DFT results

| compound | space group | system | functional | remark | result |
|---|---|---|---|---|---|
| monoclinic ZrO2 | P21/c | La on Zr's site next to La on Zr's site, charge -1, spin 1/2, about C1 symmetry, nucleus: O with 2 Zr at 2.18 Å and 1 La at 2.54 Å, with the most spin | DFT-HSE06 | this charge is never the stable one | a_iso(¹⁷O) -46.1 MHz; axial component of the ¹⁷O hyperfine tensor, (A∥ − A_iso)/2 -123 MHz; quadrupolar coupling constant χ of oxygen-17 -14.6 MHz; η 0.28; spin-up minus spin-down electron count in the atom's Voronoi cell 0.831 electrons; s-projected spin magnetization within the atom's PAW sphere 0.012 electrons |
| m-HfO2 | - | nearest-neighbor In_Hf–F_O pair, charge +1, spin 1/2, on the O site with 3 Hf at a mean 2.08 Å, about C1 symmetry, nucleus: O with 3 Hf at 2.04 to 2.16 Å, 2.69 Å from the atom with the most spin | DFT-HSE06 | - | a_iso(¹⁷O) -12.6 MHz; axial component of the ¹⁷O hyperfine tensor, (A∥ − A_iso)/2 -13.4 MHz; quadrupolar coupling constant χ of oxygen-17 -1.55 MHz; η 0.55; spin-up minus spin-down electron count in the atom's Voronoi cell 0.077 electrons; s-projected spin magnetization within the atom's PAW sphere 0.002 electrons |
| α-Al2O3 | - | Cr_Al center, charge -2, spin 5/2, about C3 symmetry, nucleus: O with 4 Al at 1.84 to 1.99 Å, 3.14 Å from the atom with the most spin, mean of 3 alike | PBEsol on HSE06 geometries | - | a_iso(¹⁷O) -1.63 MHz; axial component of the ¹⁷O hyperfine tensor, (A∥ − A_iso)/2 -0.43 MHz; quadrupolar coupling constant χ of oxygen-17 2.08 MHz; spin-up minus spin-down electron count in the atom's Voronoi cell 0.015 electrons |
| beta-Ga2O3 | - | Os_Ga center, charge +2, spin 3/2, on the Ga site with 6 O at a mean 2.00 Å, about Cs symmetry, nucleus: O with 2 Ga at 1.89 Å and 1 Os at 1.94 Å, 1.94 Å from the atom with the most spin | DD-PBE0 on HSE06 geometries | - | a_iso(¹⁷O) -3.58 MHz; axial component of the ¹⁷O hyperfine tensor, (A∥ − A_iso)/2 -5.04 MHz; quadrupolar coupling constant χ of oxygen-17 6.05 MHz; spin-up minus spin-down electron count in the atom's Voronoi cell 0.144 electrons |
| quartz (SiO2) | P3221 | nearest-neighbor K_i–Ge_Si pair, charge 0, spin 1/2, about C1 symmetry, nucleus: O with 1 Si at 1.59 Å and 1 Ge at 1.84 Å, 1.84 Å from the atom with the most spin | DFT-HSE06 | this charge is never the stable one | a_iso(¹⁷O) -135 MHz; axial component of the ¹⁷O hyperfine tensor, (A∥ − A_iso)/2 -27.7 MHz; quadrupolar coupling constant χ of oxygen-17 -4.29 MHz; η 0.83; spin-up minus spin-down electron count in the atom's Voronoi cell 0.170 electrons; s-projected spin magnetization within the atom's PAW sphere 0.016 electrons |
| periclase (MgO) | - | nearest-neighbor V_Mg–Ti_Mg pair, charge -2, spin 1, about C2v symmetry, nucleus: O with 5 Mg at 2.02 to 2.11 Å and 1 Ti at 2.20 Å, 2.2 Å from the atom with the most spin, mean of 2 alike | DD-PBE0 on HSE06 geometries | - | a_iso(¹⁷O) 0.98 MHz; axial component of the ¹⁷O hyperfine tensor, (A∥ − A_iso)/2 1.63 MHz; quadrupolar coupling constant χ of oxygen-17 -0.28 MHz; spin-up minus spin-down electron count in the atom's Voronoi cell 0.055 electrons |
| zincite (ZnO) | - | nearest-neighbor Li_Zn–Ag_Zn pair, charge -1, spin 1/2, about Cs symmetry, nucleus: O with 2 Zn at 1.92 Å, 1 Ag at 2.02 Å and 1 Li at 2.09 Å, 2.02 Å from the atom with the most spin | DFT-HSE06 | - | a_iso(¹⁷O) -26.8 MHz; axial component of the ¹⁷O hyperfine tensor, (A∥ − A_iso)/2 -42.4 MHz; quadrupolar coupling constant χ of oxygen-17 -4.82 MHz; η 0.72; spin-up minus spin-down electron count in the atom's Voronoi cell 0.257 electrons; s-projected spin magnetization within the atom's PAW sphere 0.005 electrons |
| Si2N2O | Cmc21 | Ni on Si's site, charge -1, spin 3/2, about C1 symmetry, nucleus: O with 2 Si at 1.62 to 1.63 Å, 4.33 Å from the atom with the most spin | DD-PBE0 on HSE06 geometries | - | a_iso(¹⁷O) -0.80 MHz; axial component of the ¹⁷O hyperfine tensor, (A∥ − A_iso)/2 -0.40 MHz; quadrupolar coupling constant χ of oxygen-17 -5.22 MHz; spin-up minus spin-down electron count in the atom's Voronoi cell 0.006 electrons |
| HfZrO4 | Pc | nearest-neighbor O_i–Ta_Hf pair, polar orthorhombic phase, Hf and Zr in alternate (001) planes, charge -2, spin 1/2, about C1 symmetry, nucleus: O with 2 Zr at 2.07 to 2.17 Å, 1 Hf at 2.08 Å and 1 Ta at 2.65 Å, 2.65 Å from the atom with the most spin | DFT-HSE06 | - | a_iso(¹⁷O) -3.98 MHz; axial component of the ¹⁷O hyperfine tensor, (A∥ − A_iso)/2 -0.50 MHz; quadrupolar coupling constant χ of oxygen-17 -1.23 MHz; η 0.54; spin-up minus spin-down electron count in the atom's Voronoi cell 0.008 electrons |
| cubic Y2O3 | Ia-3 | nearest-neighbor O_i–O_i pair, charge +1, spin 1/2, about C1 symmetry, nucleus: O with 4 Y at 2.27 to 2.32 Å, 2.68 Å from the atom with the most spin | PBEsol on HSE06 geometries | - | a_iso(¹⁷O) -3.00 MHz; axial component of the ¹⁷O hyperfine tensor, (A∥ − A_iso)/2 -8.60 MHz; quadrupolar coupling constant χ of oxygen-17 -0.91 MHz; spin-up minus spin-down electron count in the atom's Voronoi cell 0.055 electrons |
| α-quartz GeO2 | P3121 | Y on Ge's site, charge 0, spin 1/2, about C1 symmetry, nucleus: O with 1 Ge at 1.70 Å and 1 Y at 2.08 Å, 2.87 Å from the atom with the most spin | DD-PBE0 on HSE06 geometries | a lower, rearranged state exists | a_iso(¹⁷O) -9.33 MHz; axial component of the ¹⁷O hyperfine tensor, (A∥ − A_iso)/2 -5.64 MHz; quadrupolar coupling constant χ of oxygen-17 -5.97 MHz; spin-up minus spin-down electron count in the atom's Voronoi cell 0.030 electrons |
| tetragonal SrTiO3 | I4/mcm | Ir on Ti's site, charge +2, spin 3/2, about C1 symmetry, nucleus: O with 1 Ir at 1.91 Å, 1 Ti at 2.08 Å and 2 Sr at 2.68 to 2.77 Å, 1.91 Å from the atom with the most spin, mean of 2 alike | r2SCAN on HSE06 geometries | some of the distortion may be the host's own; in a test radical the isotropic part was over 25% off the all-electron value | a_iso(¹⁷O) -7.21 MHz; axial component of the ¹⁷O hyperfine tensor, (A∥ − A_iso)/2 5.14 MHz |
| A-La2O3 | - | nearest-neighbor H_i–Y_La pair, charge 0, spin 1/2, about Cs symmetry, nucleus: O with 1 Y at 2.24 Å, 3 La at 2.38 to 2.46 Å and 1 H at 2.56 Å, 2.56 Å from the atom with the most spin | PBEsol on HSE06 geometries | this charge is never the stable one | a_iso(¹⁷O) -5.81 MHz; axial component of the ¹⁷O hyperfine tensor, (A∥ − A_iso)/2 -7.01 MHz; quadrupolar coupling constant χ of oxygen-17 -0.47 MHz; spin-up minus spin-down electron count in the atom's Voronoi cell 0.043 electrons |
| HfSiO4 | I41/amd | Mn on Hf's site, charge -1, spin 2, about C2v symmetry, nucleus: O with 1 Si at 1.60 Å and 1 Hf at 2.01 Å, 2.58 Å from the atom with the most spin, mean of 2 alike | DD-PBE0 on HSE06 geometries | - | a_iso(¹⁷O) -3.40 MHz; axial component of the ¹⁷O hyperfine tensor, (A∥ − A_iso)/2 -1.35 MHz; quadrupolar coupling constant χ of oxygen-17 -3.42 MHz; spin-up minus spin-down electron count in the atom's Voronoi cell 0.021 electrons |
| rutile (TiO2) | - | Zn_Ti center, charge -1, spin 1/2, about Cs symmetry, nucleus: O with 3 Ti at 1.93 to 1.98 Å, 2.68 Å from the atom with the most spin, mean of 2 alike | DFT-HSE06 | this charge is never the stable one | a_iso(¹⁷O) -3.98 MHz; axial component of the ¹⁷O hyperfine tensor, (A∥ − A_iso)/2 -4.07 MHz; quadrupolar coupling constant χ of oxygen-17 1.79 MHz; η 0.66; spin-up minus spin-down electron count in the atom's Voronoi cell 0.021 electrons; s-projected spin magnetization within the atom's PAW sphere 0.001 electrons |